{"compound": "reaction Mo(N(CH3)2)4(g) + 2 BH3(g) → Mo(s) + 2 BH2N(CH3)2(g) + 2 CH2NH(g) + 2 CH4(g)", "method": "r²SCAN+rVV10//rev-vdW-DF2", "remark": "this method missed its lab check, putting depositions too far uphill", "reaction energy without zero-point or thermal corrections [eV]": -3.91, "ΔG at 200 °C with each gas at 1 bar [eV]": -5.98, "ΔG at 300 °C with each gas at 1 bar [eV]": -6.42, "ΔG at 400 °C with each gas at 1 bar [eV]": -6.84}